We ran DFT (r2SCAN) on Pb2BiNbO6 [C2/m] and found that its optical absorption threshold at 10 per micron is 3.064 eV, its R(589 nm) is 23.56 %, its 589 nm refractive index is 2.887, its k (589 nm) is 0.001, its 193 nm refractive index is 2.200 and its k (193 nm) is 1.697.
When tetragonal Mg2Zn2SeTe3 [No. 115] is calculated with hybrid DFT (HSE06), the optical absorption threshold at 10 per micron is 3.450 eV, the R(589 nm) is 18.94 %, the 589 nm refractive index is 2.541, the k (589 nm) is 0.000, the 193 nm refractive index is 1.958 and the k (193 nm) is 2.177.
Measurements on unstrained PbTe (Fm-3m) find a refractive index of 5.48 (at 18520 nm). When hexagonal PbTe [No. 194] (uniaxial ε_[0001] = +2%, ε⊥ = 0) is calculated with TASK, the optical absorption threshold at 10 per micron is 2.316 eV, the R(589 nm) is 42.55 %, the 589 nm refractive index is 4.751, the k (589 nm) is 0.080, the 193 nm refractive index is 0.616 and the k (193 nm) is 2.115.
We ran DFT (r2SCAN) on MgLi2SiS4 [I-42m] and found that its optical absorption threshold at 10 per micron is 4.710 eV, its R(589 nm) is 13.44 %, its 589 nm refractive index is 2.158, its k (589 nm) is 0.000, its 193 nm refractive index is 2.568 and its k (193 nm) is 1.289.